Computed values

r2SCAN predicts that the (010) facet of GaAl3PAs3 in Cm (10.0 Å thick) (remark: doubtful: it includes the strain energy of another functional's geometry) has a surface energy of 0.86 J/m^2. MACE-MPA-0 (machine-learned potential) gives the (110) surface of TiWRuCu in P4mm (8.8 Å film) a surface energy of 1.84 J/m^2. r2SCAN gives the (001) facet of rock-salt niobium(IV) carbide in Fm-3m (11.1 Å thick) (remark: doubtful: it includes the strain energy of another functional's geometry) a surface energy of 1.50 J/m^2. Measurements on NbC (Fm-3m) find a mean surface energy of 2.35 J/m². PBEsol predicts that the (0001) facet of D019 Ni3Sn (4.3 Å thick) (remark: doubtful: it includes the strain energy of another functional's geometry) has a surface energy of 1.68 J/m^2. PBEsol gives the (110) facet of zinc-blende aluminum monophosphide (7.8 Å thick) (remark: doubtful: it includes the strain energy of another functional's geometry) a surface energy of 0.98 J/m^2. PET-OMat-S (machine-learned potential) gives the (010) surface of TaNbC2 in R-3m (4.7 Å film) a surface energy of 2.97 J/m^2. LDA predicts that the (110) facet of L10 NiCu (3.5 Å thick) (remark: doubtful: it includes the strain energy of another functional's geometry) has a surface energy of 2.42 J/m^2. r2SCAN gives the (110) facet of CoNiGeSi in Pmm2 (6.7 Å thick) a surface energy of 1.09 J/m^2. CHGNet 0.3.0 (machine-learned potential) predicts that the (010) facet of CoNiF4 in Cmmm (13.3 Å thick) has a surface energy of 0.39 J/m^2. PBE gives the (11-20) facet of Ga2Al3P2As3 in R3m (5.9 Å thick) (remark: doubtful: it includes the strain energy of another functional's geometry) a surface energy of 0.76 J/m^2. PBEsol gives the (100) surface of In5P3Bi2 in I-4m2 (6.6 Å film) a surface energy of 0.48 J/m^2. SevenNet-0 (machine-learned potential) gives the (001) facet of cobalt metal in Fd-3m (7.6 Å thick) a surface energy of 2.23 J/m^2. In the lab, Co (phase not stated) shows a mean surface energy of 2.282 J/m² (high temperature, printed temperature unit doubtful). PBE predicts that the (110) facet of Ca2SrPBi in P4/mmm (9.2 Å thick) has a surface energy of 0.39 J/m^2. r2SCAN predicts that the (11-20) facet of GaAlAsSb in R3m (10.6 Å thick) (remark: doubtful: it includes the strain energy of another functional's geometry) has a surface energy of 0.64 J/m^2. vdW-DF-cx predicts that the (100) facet of MgTaNbO6 in P-42_1m (7.1 Å thick) (remark: doubtful: it includes the strain energy of another functional's geometry) has a surface energy of 1.35 J/m^2. PBEsol predicts that the (110) facet of WMoSi4 in Cmme (3.9 Å thick) has a surface energy of 2.79 J/m^2. LDA predicts that the (11-20) facet of delafossite LaCuO2 (5.8 Å thick) has a surface energy of 1.00 J/m^2. PBE+D3(BJ) predicts that the (11-20) facet of Cd5S3SeTe in R3m (8.5 Å thick) (remark: doubtful: it includes the strain energy of another functional's geometry) has a surface energy of 0.44 J/m^2. SevenNet-0 (machine-learned potential) predicts that the (010) surface of TiO2-II in Pbcn (10.9 Å film) has a surface energy of 0.71 J/m^2. In experiments on TiO2 (rutile, P42/mnm), the mean surface energy is 2.2 J/m² (calorimetry). MACE-MPA-0 (machine-learned potential) gives the (010) facet of silicon(IV) oxide in Cc (4.4 Å thick) a surface energy of 0.57 J/m^2. When SiO2 (amorphous) is measured, the mean surface energy is 0.26 J/m² (296 K, total surface energy, anhydrous, heat of solution). r2SCAN predicts that the (111) facet of Rb2OsBr6 in Fm-3m (6.0 Å thick) (remark: doubtful: it includes the strain energy of another functional's geometry) has a surface energy of 0.08 J/m^2. PBE gives the (11-20) facet of InGaAl2Sb4 in R3m (6.6 Å thick) (remark: doubtful: it includes the strain energy of another functional's geometry) a surface energy of 0.46 J/m^2. PBE predicts that the (110) facet of purple plague (gold dialuminide) (6.4 Å thick) has a surface energy of 1.12 J/m^2. PW91 gives the (110) facet of AlCu in P4/mmm (11.8 Å thick) (remark: doubtful: it includes the strain energy of another functional's geometry) a surface energy of 1.01 J/m^2.